| compound | space group | functional | electron drift velocity under an applied field of 100 kV/cm [10⁷ cm/s] |
|---|---|---|---|
| CaIn2P2 | No. 194 | ensemble Monte Carlo (on r²SCAN's valleys corrected by HSE06) | 0.86 |